DFT results

At the HSE06 level, the polar Pca2₁ phase of Hf0.5Zr0.5O2 with 18.8 cat.% Gd and compensating vacancies on 4.69% of O sites (stress-free, one quasi-random Hf13Zr13Gd6O61 cell, single domain, axis 1 the long one and 3 along the polarization as counted from fluorite) (remark: not checked against measurements; the polar phase is strongly distorted; a more distorted form of the stress-free polar phase is lower) shows a piezoelectric tensor element e33 of -0.39 C m⁻², a piezoelectric tensor element e31 of -0.15 C m⁻², a piezoelectric tensor element e32 of -0.44 C m⁻², a piezoelectric tensor element e15 of -0.01 C m⁻² and a piezoelectric tensor element e24 of 0.54 C m⁻².

At the ωB97M-V//ωB97X-D3(BJ) level, Cl-atom loss on electron ionization of gaseous SiF2Cl2 (products: SiF2Cl⁺ + Cl + 2 e⁻) (remark: not checked against measurements) shows an Eth (thermochemical, 0 K) of 13.44 eV.

At the HSE06 + transition-state theory with r2SCAN prefactors level, oxygen vacancy (V_O) in amorphous InGaZnO4 quenched at 3 K/ps (168-atom sample no. 2) (remark: a learned potential made the glass; not checked against measurements; corrected for the glass's own relaxation) shows a log₁₀ D_eff (cm² s⁻¹) at 100 °C, accounting for trapping in charge state 0, with the Fermi level at the conduction-band minimum of -20.6, a log₁₀ D_eff (cm² s⁻¹) at 200 °C, accounting for trapping in charge state 0, with the Fermi level at the conduction-band minimum of -16.1, a log₁₀ D_eff (cm² s⁻¹) at 300 °C, accounting for trapping in charge state 0, with the Fermi level at the conduction-band minimum of -13.2 and a log₁₀ D_eff (cm² s⁻¹) at 400 °C, accounting for trapping in charge state 0, with the Fermi level at the conduction-band minimum of -11.2.

At the r²SCAN level, the polar Pca2₁ phase of Hf0.5Zr0.5O2 with 12.5 cat.% Lu and compensating vacancies on 3.12% of O sites (stress-free, one quasi-random Hf14Zr14Lu4O62 cell, single domain, axis 1 the long one and 3 along the polarization as counted from fluorite) (remark: not checked against measurements; functionals disagree widely) shows a d33 of -0.4 pm/V and a clamped-film piezoelectric coefficient d33,f along c of -1.07 pm/V.

According to r²SCAN, S on O's site next to interstitial O in β-Ga2O3 in C2/m (charge 0, on the O site with 3 Ga at 1.84 to 1.94 Å, atom: S with 1 O at 1.55 Å and 3 Ga at 2.25 to 2.30 Å, part of the defect) has a ground-state Bader charge of S of 0.20 e.

According to CCSD(T)//ωB97X-D3(BJ), the gas-phase dissociation SiMe(vinyl) → Si(vinyl) + CH3 (remark: not checked against measurements) has a ΔE_diss(0 K) of 3.15 eV.

At the PBEsol level, the Σ9 (114)[1-10] symmetric tilt grain boundary in fcc Ir (remark: the same calculation in r2SCAN missed its lab check; a lower structure may exist) shows a σGB (grain boundary energy) of 1.736 J/m2.

At the r2SCAN+rVV10 level, polar orthorhombic (Pca21) ZrO2 with Sc on 3.12% of the cation sites and Cl on 1.56% of the anion sites (stress-free, one quasi-random Zr31ScO63Cl cell) shows an effective coordination number of Sc of 6.1, a mean bond distance of Sc to its bonded neighbours of 2.138 angstrom, an effective coordination number of Zr of 6.7, a mean bond distance of Zr to its bonded neighbours of 2.149 angstrom, an effective coordination number of O of 3.4 and a mean bond distance of O to its bonded neighbours of 2.146 angstrom.

At the r2SCAN+rVV10 level, Fe4 cluster adsorbed on monolayer MoS2 (lowest flat-lying form) (remark: the flat form isn't level) shows a shortest Fe-Fe distance in the cluster of 2.30 angstrom, a distance to the nearest surface S atom of 2.22 angstrom, a sum of the Bader charges of the cluster atoms of 1.29 e, a cluster net spin magnetic moment from Hirshfeld analysis of 12.2 Bohr magnetons and a cluster–support adhesion energy, E_adh (gas-phase cluster fixed in the adsorbed geometry as reference, positive for binding) of 3.43 eV.

At the ωB97M-V//ωB97X-D3(BJ) level, the gas-phase reaction Hf(CH3O)3Cp + B(OH)(OSiH3)2 → Hf(OB(OSiH3)2)(CH3O)3 + CpH (second reactant: a molecular model of boron's hydroxyl; surface modeled: silica) (remark: not checked against measurements; another of the model's groups binds in the highest saddle, which may lie too low; part of the path wasn't followed, so the barrier may be higher) shows an activation enthalpy at 298 K relative to the separated reactants on the singlet surface of 45.5 kJ mol⁻¹.

At the HSE06 level, a K_i center in hafnon (HfSiO4) (remark: this charge state isn't settled) shows a dNN(K–O) at q = -1 of 2.18 angstrom.

At the transition-state theory on rev-vdW-DF2//r2SCAN+rVV10 level, the reaction Mo(NMe2)4 → C8H23MoN4* + H* (by C-H scission; Mo(NMe2)4 = tetrakis(dimethylamido)molybdenum) at a full inhibitor layer of acetic acid (bound by AcOH → C2H3O* + O* + ½ H2; 3.9 per nm²) on clean Mo(110) surface (1.54 nm² cell, gas at 10 Pa) (remark: not checked against measurements; a product has no bond to the surface, and might desorb; an unconfirmed saddle; assumes that the H is carried off; the adsorbed precursor is ionized, so this holds only at about one per cell; with estimated vibrations) shows a log10 of the net rate per site in s⁻¹ at 150 °C, ignoring competing reactions of -7.2, a log10 of the net rate per site in s⁻¹ at 250 °C, ignoring competing reactions of -6.9 and a log10 of the net rate per site in s⁻¹ at 350 °C, ignoring competing reactions of -6.6.